Simulation summary

When UCoSn5 (P4/mmm) is calculated with DFT (PBEsol) (remark: doubtful), the net magnetic moment is 0.33 μB/atom.

We ran DFT (PBEsol) on Ti2Si2O7 (C2/m) and found that its net magnetic moment is 0.18 μB/atom.

When dinickel silicide (P6_3/mmc) (on the lattice of Pt2Si) is calculated with WC, the net magnetic moment is 0.00 μB/atom.

We ran HSE12s on MgV5O12 (C2) (-2% uniaxial strain along [100]) and found that its net magnetic moment is 0.17 μB/atom.